Q: What does DFT-r2SCAN give for Tl2RuCl2Br4 (C2/m, monoclinic)?
A: The largest local magnetic moment (spin contribution) is 1.415 μB.

Q: What does DFT-r2SCAN give for Rb2RuCl4Br2(100) (I4/mmm, tetragonal) (3.6 Å thick film)?
A: The largest local magnetic moment (spin contribution) is 1.480 μB.

Q: What does DFT-HSE06 give for a (100) film of copper niobate (CuNb2O6) (thickness t ≈ 11 Å (ordered-cell indices)) (remark: not the ground state)?
A: The largest local magnetic moment (spin contribution) is 0.762 μB.

Task: estimate the rVV10 result for a (110) slab of MnAlSi (manganese aluminum silicide) (I4mm, tetragonal) (4.2 Å thick film).
Answer: largest local magnetic moment (spin contribution) 1.954 μB

Task: estimate the DFT-r2SCAN result for the Nb_W defect in triclinic copper tungstate (substitution level 1/4) (remark: not the ground state).
Answer: largest local magnetic moment (spin contribution) 0.691 μB

Q: What does TASK give for a (010) film of dicalcium manganate (Ca2MnO4) (~14 Å thick, indexed on the ordered crystal's axes, outermost Ca replaced by Pb)?
A: The largest local magnetic moment (spin contribution) is 3.224 μB.

Q: What does vdW-DF-C09 give for BaCo3NiO8 (R-3m)?
A: The largest local magnetic moment (spin contribution) is 0.289 μB.

Q: What does DFT-HSE06 give for MoSi3C4 (Fmm2, orthorhombic)?
A: The largest local magnetic moment (spin contribution) is 1.642 μB.

Q: What does DFT-PBEsol give for Li6CuB4O10 (P1)?
A: The largest local magnetic moment (spin contribution) is 0.605 μB.

Q: What does PBEsol+U give for CrAlF6 (chromium aluminum fluoride) (R-3, rhombohedral)?
A: The largest local magnetic moment (spin contribution) is 2.940 μB.

Q: What does DFT-HSE06 give for the (100) surface of Cs2IrFCl5 (I4mm) (10.7 Å film)?
A: The largest local magnetic moment (spin contribution) is 0.591 μB.

Q: What does optB88-vdW give for the (010) surface of WRh2Co (Ama2) (9.2 Å film) (remark: doubtful)?
A: The largest local magnetic moment (spin contribution) is 0.467 μB.

Q: What does SCAN+rVV10 give for La2ZnVO6 (lanthanum zinc vanadium oxide) (R-3, rhombohedral)?
A: The largest local magnetic moment (spin contribution) is 0.946 μB.

Task: estimate the r²SCAN+rVV10 result for a (100) slab of RbCrI3 (rubidium chromium iodide) (C2/m, monoclinic) (13.6 Å thick film).
Answer: largest local magnetic moment (spin contribution) 3.864 μB

Q: What does DFT (LDA) give for Si31Cl (R3m, rhombohedral) (remark: doubtful)?
A: The largest local magnetic moment (spin contribution) is 0.022 μB.

Task: estimate the r²SCAN+rVV10 result for a (11-20) slab of CsMnInCl6 (cesium manganese indium chloride) (P312, trigonal) (13.1 Å thick film).
Answer: largest local magnetic moment (spin contribution) 4.579 μB

Task: estimate the DFT-r2SCAN result for the neutral Va_K defect in KVCl6 (potassium vanadium chloride) (F-43m, cubic) (32-site supercell).
Answer: largest local magnetic moment (spin contribution) 0.051 μB

Q: What does r²SCAN+rVV10 give for a (010) slab of LaCrS3 (lanthanum chromium sulfide) (Pnma, orthorhombic) (5.7 Å thick film)?
A: The largest local magnetic moment (spin contribution) is 2.838 μB.

Q: What does DFT-PBEsol give for the neutral H_i defect in Fr2AgSbCl6 (Fm-3m, cubic) (30-site supercell) (remark: doubtful: two programs disagree under PBEsol)?
A: The largest local magnetic moment (spin contribution) is 0.764 μB.

Q: What does DFT-PBEsol give for Rb2RhCo2S4 (rubidium rhodium cobalt sulfide) (Fmmm, orthorhombic)?
A: The largest local magnetic moment (spin contribution) is 1.048 μB.

Task: estimate the DFT-HSE06 result for Ag2CrGaF8 (silver chromium gallium fluoride) (Cmmm, orthorhombic).
Answer: largest local magnetic moment (spin contribution) 2.554 μB

Q: What does DFT-PBEsol give for Mn substituting for Ga in zinc-blende GaSb (F-43m) (1 in 16)?
A: The largest local magnetic moment (spin contribution) is 3.775 μB.

Task: estimate the PBEsol+SOC result for a (111) slab of PuGe3 (plutonium germanide) (Pm-3m, cubic) (4.8 Å thick film) (remark: not the ground state).
Answer: largest local magnetic moment (spin contribution) 4.711 μB and maximum magnitude of the site-projected orbital moment 2.124 μB

Q: What does DFT (LDA) give for a sheet of RuI3?
A: The largest local magnetic moment (spin contribution) is 0.001 μB.

Q: What does r²SCAN+rVV10 give for a (001) slab of NaRhF6 (sodium rhodium fluoride) (Fm-3m, cubic) (4.2 Å thick film)?
A: The largest local magnetic moment (spin contribution) is 1.107 μB.

Task: estimate the PBEsol+SOC result for ScZnCrO4 (scandium zinc chromium oxide) (Imma, orthorhombic).
Answer: largest local magnetic moment (spin contribution) 2.688 μB and maximum magnitude of the site-projected orbital moment 0.034 μB

Task: estimate the HSE03 result for the (11-20) surface of VSnO2 (R-3m) (6.1 Å film).
Answer: largest local magnetic moment (spin contribution) 2.128 μB

Q: What does DFT-PBEsol give for a (11-20) slab of MgLa2MnO6 (magnesium lanthanum manganese oxide) (R-3, rhombohedral) (8.2 Å thick film) (remark: doubtful: the result may have an error that comes from the set-up or the analysis)?
A: The largest local magnetic moment (spin contribution) is 2.432 μB.

Task: estimate the DFT-PBEsol result for Fe2BiSb3F16 (Cm, monoclinic).
Answer: largest local magnetic moment (spin contribution) 3.481 μB and mixing energy relative to FeBi2F8 and FeSb2F8 in the C2/m structure 5.694 meV atom⁻¹

Task: estimate the DFT-r2SCAN result for ScIn2CrO6 (scandium indium chromium oxide) (R3, rhombohedral).
Answer: largest local magnetic moment (spin contribution) 2.587 μB

Q: What does DFT-HSE06 give for the Au_Cu defect (4-fold site) in MgCu5O8 (magnesium copper oxide) (I-4m2, tetragonal) (substitution level 1/10) (remark: not the ground state)?
A: The largest local magnetic moment (spin contribution) is 0.994 μB.

Q: What does r²SCAN+rVV10 give for Cu2NiGeO5 (C2/m, monoclinic)?
A: The largest local magnetic moment (spin contribution) is 1.695 μB.